Simulation summary

HSE06 gives AgAlSe2 in Pna21 a calculated bandgap of 2.4 eV. In experiments on AgAlSe2 (chalcopyrite, I-42d), the band gap is 2.55 eV. PBEsol+DMFT gives MgMnIn$_4$Se$_8$ in R3m, No. 160 a calculated bandgap of 0.0 eV. HSE06 predicts that CoAg$_2$Cu in R3m, No. 160 has a calculated bandgap of 0.0 eV. PBEsol predicts that the (10$\bar{1}$0) surface of Pb$_5$SnS$_4$Se$_2$ in P$\bar{3}$m1, No. 164 (10.9 Å slab) has a calculated bandgap of 0.6 eV. HSEsol predicts that the (001) surface of Bi$_2$SSe$_2$ in Pnma, No. 62 (11.2 Å slab) has a calculated bandgap of 1.8 eV. HSE06 gives K$_3$Au$_3$As$_2$ in R$\bar{3}$m, No. 166 a calculated bandgap of 1.7 eV. HSE06 gives Ra$_2$Sn in Fm$\bar{3}$m, No. 225 a calculated bandgap of 0.2 eV. r2SCAN predicts that Ba3ZnN2O in P4/mmm has a calculated bandgap of 0.7 eV.